Computed values

an O vacancy with added 2 F near the interface of SiO2 on Si0.5Ge0.5(001) strained to Si (0.3 Å into the Si0.5Ge0.5 from interface 1) was studied in r²SCAN (remark: one site in one model; one charge is only metastable; the same calculation in HSE06 missed its lab check), where its transition level above valence band of Si0.5Ge0.5 (+2/+1) equals -0.30 eV, its transition level above valence band of Si0.5Ge0.5 (+2/0) equals -0.96 eV and its transition level above valence band of Si0.5Ge0.5 (+1/0) equals -1.62 eV.